{"compound": "the gas-phase ion-pair formation e⁻ + WF5(NEt2) → WF4(NEt2)⁺ + F⁻ + e⁻", "method": "r2SCAN-D4//ωB97X-D3(BJ)", "remark": "not checked against measurements", "thermochemical threshold Eth(0 K) [eV]": 8.79}
{"compound": "the gas-phase ion-pair formation e⁻ + TaCl5(PH3) → TaCl4(PH3)⁺ + Cl⁻ + e⁻", "method": "r2SCAN-D4//ωB97X-D3(BJ)", "remark": "not checked against measurements", "thermochemical threshold Eth(0 K) [eV]": 6.89}
{"compound": "gas-phase dissociative electron attachment e⁻ + SiCl2(OEt) → SiCl(OEt) + Cl⁻", "method": "CCSD(T)//ωB97X-D3(BJ)", "remark": "not checked against measurements", "thermochemical threshold Eth(0 K) [eV]": -0.90}
{"compound": "gas-phase dissociative ionization e⁻ + BMe2(StBu) → BMe2⁺ + StBu + 2 e⁻", "method": "ωB97M-V//ωB97X-D3(BJ)", "remark": "not checked against measurements", "thermochemical threshold Eth(0 K) [eV]": 10.41}
{"compound": "gas-phase dissociative electron attachment e⁻ + MoCl3(NEt2) → MoCl2(NEt2) + Cl⁻", "method": "ωB97M-V//ωB97X-D3(BJ)", "remark": "not checked against measurements", "thermochemical threshold Eth(0 K) [eV]": -0.22}
{"compound": "the gas-phase dissociative electron attachment e⁻ + MoCpCl(CO)3 → MoCpCl(CO)2⁻ + CO", "method": "B2GP-PLYP-D3(BJ)//ωB97X-D3(BJ)", "remark": "not checked against measurements", "thermochemical threshold Eth(0 K) [eV]": -0.89}
{"compound": "the gas-phase dissociative electron attachment e⁻ + SeCl(SH) → Se(SH)⁻ + Cl", "method": "CCSD(T)//ωB97X-D3(BJ)", "remark": "not checked against measurements", "thermochemical threshold Eth(0 K) [eV]": 0.37}
{"compound": "the gas-phase dissociative ionization e⁻ + FeH(CO) → FeH + CO⁺ + 2 e⁻", "method": "CCSD(T)//ωB97X-D3(BJ)", "remark": "not checked against measurements; spin-contaminated", "thermochemical threshold Eth(0 K) [eV]": 15.53}
{"compound": "the gas-phase dissociative electron attachment e⁻ + WH2Cl3 → WH2Cl2⁻ + Cl", "method": "r2SCAN-D4//ωB97X-D3(BJ)", "remark": "not checked against measurements; a structure keeps a stray imaginary mode", "thermochemical threshold Eth(0 K) [eV]": 2.02}
{"compound": "dissociative electron capture by NbBr to give Nb + Br⁻ in the gas phase", "method": "PBE0-D3(BJ)//ωB97X-D3(BJ)", "remark": "not checked against measurements", "thermochemical threshold Eth(0 K) [eV]": 0.59}
{"compound": "gas-phase dissociative ionization e⁻ + SiMe2Cl2 → SiMeCl2 + CH3⁺ + 2 e⁻", "method": "B2GP-PLYP-D3(BJ)//ωB97X-D3(BJ)", "remark": "not checked against measurements", "thermochemical threshold Eth(0 K) [eV]": 13.67}
{"compound": "gas-phase dissociative electron attachment e⁻ + Ga(CH2tBu)Cl2 → GaCl2 + CH2tBu⁻", "method": "r2SCAN-D4//ωB97X-D3(BJ)", "remark": "not checked against measurements", "thermochemical threshold Eth(0 K) [eV]": 2.94}
{"compound": "gas-phase negative ion formation via e⁻ + LaOBr → LaBr⁻ + O", "method": "r2SCAN-D4//ωB97X-D3(BJ)", "remark": "not checked against measurements", "thermochemical threshold Eth(0 K) [eV]": 6.74}
{"compound": "gas-phase ion-pair formation e⁻ + Mg(iPr)Cl → MgCl⁻ + iPr⁺ + e⁻", "method": "r2SCAN-D4//ωB97X-D3(BJ)", "remark": "not checked against measurements", "thermochemical threshold Eth(0 K) [eV]": 7.87}
{"compound": "gas-phase electron-impact dissociative ionization e + CrBr2 → CrBr⁺ + Br + 2e", "method": "CCSD(T)//ωB97X-D3(BJ)", "remark": "not checked against measurements", "thermochemical threshold Eth(0 K) [eV]": 11.46}
{"compound": "gas-phase dissociative electron attachment e⁻ + Ga(acac) → Ga⁻ + acac", "system": "acac: acetylacetonato", "method": "B2GP-PLYP-D3(BJ)//ωB97X-D3(BJ)", "remark": "not checked against measurements; an atom's spin-orbit lowering may be too small", "thermochemical threshold Eth(0 K) [eV]": 4.31}
{"compound": "dissociative ionization of gaseous Cu(CO) by electron impact yielding Cu⁺ + CO + 2 e⁻", "method": "CCSD(T)//ωB97X-D3(BJ)", "remark": "not checked against measurements", "thermochemical threshold Eth(0 K) [eV]": 8.17}
{"compound": "the gas-phase dissociative electron attachment e⁻ + ZnEt2(SMe2) → ZnEt(SMe2) + C2H5⁻", "method": "r2SCAN-D4//ωB97X-D3(BJ)", "remark": "not checked against measurements", "thermochemical threshold Eth(0 K) [eV]": 3.04}
{"compound": "SCl⁺ + SCl + 2e⁻ channel in electron ionization of gaseous S2Cl2", "system": "parent molecule: disulfur dichloride", "method": "ωB97M-V//ωB97X-D3(BJ)", "remark": "not checked against measurements", "thermochemical threshold Eth(0 K) [eV]": 12.21}
{"compound": "gas-phase dissociative ionization e⁻ + SnH3(SiMe3) → SnH2(SiMe3)⁺ + H + 2 e⁻", "method": "CCSD(T)//ωB97X-D3(BJ)", "remark": "not checked against measurements", "thermochemical threshold Eth(0 K) [eV]": 9.81}
{"compound": "gas-phase dissociative ionization e⁻ + PhCN → Ph⁺ + CN + 2 e⁻", "system": "parent molecule: benzonitrile", "method": "B2GP-PLYP-D3(BJ)//ωB97X-D3(BJ)", "remark": "this method's mean absolute error is over its lab check's limit", "thermochemical threshold Eth(0 K) [eV]": 14.13}
{"compound": "the gas-phase dissociative ionization e⁻ + SiFBrI → SiFI + Br⁺ + 2 e⁻", "method": "ωB97M-V//ωB97X-D3(BJ)", "remark": "not checked against measurements", "thermochemical threshold Eth(0 K) [eV]": 13.67}
{"compound": "gas-phase dissociative ionization e⁻ + RuMeF2 → RuMeF + F⁺ + 2 e⁻", "method": "CCSD(T)//ωB97X-D3(BJ)", "remark": "not checked against measurements", "thermochemical threshold Eth(0 K) [eV]": 22.01}
{"compound": "gas-phase ion-pair formation e⁻ + Si(NH2)(NMe2)2 → Si(NH2)(NMe2)⁺ + NMe2⁻ + e⁻", "method": "B2GP-PLYP-D3(BJ)//ωB97X-D3(BJ)", "remark": "not checked against measurements", "thermochemical threshold Eth(0 K) [eV]": 9.21}
{"compound": "the gas-phase dissociative electron attachment e⁻ + SiH2(OH)2 → SiH2(OH)⁻ + OH", "method": "ωB97M-V//ωB97X-D3(BJ)", "remark": "not checked against measurements", "thermochemical threshold Eth(0 K) [eV]": 4.38}
{"compound": "gas-phase dissociative ionization e⁻ + B(vinyl)Cl2 → BCl2⁺ + C2H3 + 2 e⁻", "method": "ωB97M-V//ωB97X-D3(BJ)", "remark": "not checked against measurements", "thermochemical threshold Eth(0 K) [eV]": 12.26}
{"compound": "gas-phase DEA channel GeF4(PH3) + e⁻ → GeF4⁻ + PH3", "method": "ωB97M-V//ωB97X-D3(BJ)", "remark": "not checked against measurements", "thermochemical threshold Eth(0 K) [eV]": -1.43}
{"compound": "gas-phase dissociative ionization e⁻ + InMe(OH)2 → InMe(OH)⁺ + OH + 2 e⁻", "method": "CCSD(T)//ωB97X-D3(BJ)", "remark": "not checked against measurements", "thermochemical threshold Eth(0 K) [eV]": 10.50}
{"compound": "BH + I⁻ channel of DEA to gaseous BHI", "method": "B2GP-PLYP-D3(BJ)//ωB97X-D3(BJ)", "remark": "not checked against measurements", "thermochemical threshold Eth(0 K) [eV]": -0.02}
{"compound": "the gas-phase dissociative electron attachment e⁻ + MoO2Cl2(NMe3) → MoOCl2(NMe3) + O⁻", "method": "r2SCAN-D4//ωB97X-D3(BJ)", "remark": "not checked against measurements; a ground state's spin is unsure", "thermochemical threshold Eth(0 K) [eV]": 4.45}
{"compound": "gas-phase ion-pair formation e⁻ + MoO2Cl(OiPr) → MoO2(OiPr)⁺ + Cl⁻ + e⁻", "method": "PBE0-D3(BJ)//ωB97X-D3(BJ)", "remark": "not checked against measurements", "thermochemical threshold Eth(0 K) [eV]": 9.17}
{"compound": "gas-phase electron-impact dissociative ionization e + InBr3(C2H4) → InBr2(C2H4)⁺ + Br + 2e", "method": "r2SCAN-D4//ωB97X-D3(BJ)", "remark": "not checked against measurements", "thermochemical threshold Eth(0 K) [eV]": 10.40}